| formula | space group | functional | result |
|---|---|---|---|
| La5Ge2Te2 | Cmce | r2SCAN+rVV10 | 5d-projected local density of states at the Fermi level per eV per lanthanum atom 1.21; 4f-projected local density of states at the Fermi level per eV per lanthanum atom 0.098; 4s-projected local density of states at the Fermi level per eV per germanium atom 0.009; 4p-projected local density of states at the Fermi level per eV per germanium atom 0.13; 5s-projected local density of states at the Fermi level per eV per tellurium atom 0.007; 5p-projected local density of states at the Fermi level per eV per tellurium atom 0.066 |
| Cu5Au6Ga | P2/m | r²SCAN | 3d-projected local density of states at the Fermi level per eV per copper atom 0.10; 5d-projected local density of states at the Fermi level per eV per gold atom 0.088; 4s-projected local density of states at the Fermi level per eV per gallium atom 0.12; 4p-projected local density of states at the Fermi level per eV per gallium atom 0.42 |
| rubidium silver mercury chloride RbAgHgCl5 | C2/c | r2SCAN+rVV10 | 4d-projected local density of states at the Fermi level per eV per silver atom 0.18; 5d-projected local density of states at the Fermi level per eV per mercury atom 0.008; 3p-projected local density of states at the Fermi level per eV per chlorine atom 0.076 |
| Pd5Cu2Sn | I4/mmm | r²SCAN | 4d-projected local density of states at the Fermi level per eV per palladium atom 0.34; 3d-projected local density of states at the Fermi level per eV per copper atom 0.12; 5s-projected local density of states at the Fermi level per eV per tin atom 0.13; 5p-projected local density of states at the Fermi level per eV per tin atom 0.26 |
| zirconium vanadium selenide Zr2VSe4 | C2/m | r²SCAN | 4d-projected local density of states at the Fermi level per eV per zirconium atom 0.86; 3d-projected local density of states at the Fermi level per eV per vanadium atom 0.43; 4p-projected local density of states at the Fermi level per eV per selenium atom 0.092 |
| CaPt2Al3 | P6/mmm | r²SCAN | 3d-projected local density of states at the Fermi level per eV per calcium atom 0.42; 5d-projected local density of states at the Fermi level per eV per platinum atom 0.20; 3p-projected local density of states at the Fermi level per eV per aluminum atom 0.37 |
| ScHf2Zr3 | P-62m | r²SCAN | 3d-projected local density of states at the Fermi level per eV per scandium atom 0.38; 5d-projected local density of states at the Fermi level per eV per hafnium atom 0.51; 4d-projected local density of states at the Fermi level per eV per zirconium atom 0.74 |
| gupeiite (Fe3Si) | - | r²SCAN | 3d-projected local density of states at the Fermi level per eV per iron atom 0.76; 3p-projected local density of states at the Fermi level per eV per silicon atom 0.21 |
| Fe5Pt6Ga intermetallic | Immm | r²SCAN | 3d-projected local density of states at the Fermi level per eV per iron atom 0.67; 5d-projected local density of states at the Fermi level per eV per platinum atom 0.17; 4s-projected local density of states at the Fermi level per eV per gallium atom 0.059; 4p-projected local density of states at the Fermi level per eV per gallium atom 0.18 |
| Ag3Zn2Ga6 | R-3m | r²SCAN | 4d-projected local density of states at the Fermi level per eV per silver atom 0.065; 3d-projected local density of states at the Fermi level per eV per zinc atom 0.010; 4s-projected local density of states at the Fermi level per eV per gallium atom 0.10; 4p-projected local density of states at the Fermi level per eV per gallium atom 0.32 |
| Sr2LaTe3 | P-3m1 | r2SCAN+rVV10 | 4d-projected local density of states at the Fermi level per eV per strontium atom 0.20; 5d-projected local density of states at the Fermi level per eV per lanthanum atom 1.12; 4f-projected local density of states at the Fermi level per eV per lanthanum atom 0.18; 5s-projected local density of states at the Fermi level per eV per tellurium atom 0.002; 5p-projected local density of states at the Fermi level per eV per tellurium atom 0.046 |
| Ti4NbPd3 | P4/mmm | r²SCAN | 3d-projected local density of states at the Fermi level per eV per titanium atom 0.97; 4d-projected local density of states at the Fermi level per eV per niobium atom 0.83; 4d-projected local density of states at the Fermi level per eV per palladium atom 0.20 |
| yttrium aluminum silicide Y2Al3Si4 | Cmce | r²SCAN | 4d-projected local density of states at the Fermi level per eV per yttrium atom 0.38; 3p-projected local density of states at the Fermi level per eV per aluminum atom 0.14; 3p-projected local density of states at the Fermi level per eV per silicon atom 0.17 |
| TaPtB | Cmcm | r²SCAN | 5d-projected local density of states at the Fermi level per eV per tantalum atom 0.47; 5d-projected local density of states at the Fermi level per eV per platinum atom 0.24; 2p-projected local density of states at the Fermi level per eV per boron atom 0.066 |
| ZrCo4Sn6 intermetallic | I-42m | r²SCAN | 4d-projected local density of states at the Fermi level per eV per zirconium atom 0.96; 3d-projected local density of states at the Fermi level per eV per cobalt atom 0.75; 5s-projected local density of states at the Fermi level per eV per tin atom 0.029; 5p-projected local density of states at the Fermi level per eV per tin atom 0.18 |
| Ba4Mg6F19 | I23 | r²SCAN | 5d-projected local density of states at the Fermi level per eV per barium atom 0.33; 2p-projected local density of states at the Fermi level per eV per fluorine atom 0.009 |